Calculated properties

We ran PET-OMat-S+D3(BJ) (machine-learned potential) on a sheet of GaSBr (Pmmn) (1 layer) and found that its cleaving energy is 0.25 J m⁻².
When a sheet of 1T-HfS2 (P-3m1) (1 layer) is calculated with optB88-vdW, the cleaving energy is 0.39 J m⁻².
When a two-dimensional crystal of BiSbTe2Se (R3m) (1-layer) is calculated with PBE+D3(BJ), the cleaving energy is 0.46 J m⁻².
When a two-dimensional crystal of HfSSe (R3m) (3 monolayers) is calculated with PBE+D3(BJ), the cleaving energy is 0.44 J m⁻².
We ran rev-vdW-DF2 on a two-dimensional crystal of rhombohedral WS2 (1-layer) and found that its cleaving energy is 0.39 J m⁻².
When a sheet of WMoSe4 (C2/m) (1 layer) is calculated with PBE+D3(BJ), the cleaving energy is 0.57 J m⁻².
We ran r2SCAN+D3(BJ) on a sheet of AgP2BiSe6 (R-3) (4 layers) and found that its cleaving energy is 0.31 J m⁻².
When a sheet of WMoS2Te2 (Pm) (1 layer) is calculated with PBE+D3(BJ), the cleaving energy is 0.53 J m⁻².